Calculated properties

| Compound | Space group | Case | Functional | Theoretical minimum direct band gap [eV] |
|---|---|---|---|---|
| tetragonal magnesium boron nitride | P4/mmm, tetragonal | +2% [001] uniaxial strain | vdW-DF3-opt1 | 0.608 |
| Ga2SSe2 | Imm2 | - | WC | 1.254 |
| CsRbHCl | R3m | -0.8% biaxial strain in the (0001) plane | GW (G0W0 from PBE) | 5.735 |
| Ga4SnSb2Te | I-42m | - | HSE06 | 0.656 |
| monoclinic PbSn5Te6 | C2/m, monoclinic | - | HSEsol | 0.234 |
| tetragonal CuKO | I4/mmm, tetragonal | - | HISS | 3.471 |
| rhombohedral GaIn2N5Y2 | R-3m, rhombohedral | - | TASK | 2.345 |
| Zr3P2O3 | Cmcm | - | HSE06 | 1.234 |